DFT results

| formula | space group | method | remark | result |
|---|---|---|---|---|
| IrMn₃Si | P2₁3, cubic | PBE | - | shear modulus of elasticity 73 GPa; Young's modulus 187 GPa |
| Co₂SrC₂ | I4/mmm, tetragonal | r2SCAN | - | heat of formation -0.01 eV per atom |
| Bi₂Au₂AgNa₃ | C2/m, monoclinic | r²SCAN+rVV10 | - | atomic volume 25.3 Å3/atom |
| LiNi2FeO4 | I4/mmm | r2SCAN | - | heat of formation -1.54 eV per atom |
| CoSc₂ | I4/mcm, tetragonal | PBE | - | density 4.42 g/cc; formation energy with respect to competing phases 17 meV/atom; cohesive energy 4.68 eV per atom; density of states at the Fermi level 1.23 per eV per atom |
| SmNdO₃ | Cm, monoclinic | HSE06 | 4f levels left out | calculated minimum direct band gap 5.27 eV |
| Ga₄SiS₄ | I4̄, tetragonal | r2SCAN | - | atomic volume 22.0 Å3/atom |
| Os₃ReB | P3̄m1, trigonal | r2SCAN | - | heat of formation -0.13 eV per atom |
| NbRb₃S₄ | I4̄3m, cubic | r²SCAN+rVV10 | - | density 3.14 g/cc; formation energy with respect to competing phases 53 meV/atom; cohesive energy 4.11 eV per atom |
| Bi₂CaF₈ | I4/mmm, tetragonal | r2SCAN | - | atomic volume 15.7 Å3/atom |
| Al₃CuY | I4mm, tetragonal | PBE | - | magnetic moment per atom 0.00 μB per atom |
| HfMgRbF₇ | Cmcm, orthorhombic | r2SCAN | - | density 4.97 g/cc; formation energy with respect to competing phases 6 meV/atom; cohesive energy 5.34 eV per atom |
| ZnCl2 | Pbcn | HSE06 | - | calculated minimum direct band gap 4.24 eV |
| PbAgNa₂F₈ | P4, tetragonal | r2SCAN | - | maximum on-site magnetic moment 0.58 μB; saturation magnetic polarisation J_s 0.00 T; energy by which FM order is favored over the best competing order -11 meV per magnetic atom |
| RuZnBaO₅ | P1̄, triclinic | r2SCAN | - | density 6.10 g/cc; cohesive energy 4.69 eV per atom; density of states at the Fermi level 0.20 per eV per atom |
| LaTiTaO6 | C2/c | PBE | - | atomic volume 13.8 Å3/atom |